Computed values

Compound	Symmetry	Case	Theory	Result
tetragonal SmZn₁₂	I4/mmm, #139	V(Sm)⁰, μ_Sm at the Sm-rich limit	r²SCAN	energy of formation with atoms fixed at their unrelaxed positions 4.15 eV
α-ZnP₂O₆	-	Dy(Zn), in the growth regime where the defect forms most readily	r²SCAN with HSE06 band edges	defect formation energy at mid-gap 0.97 eV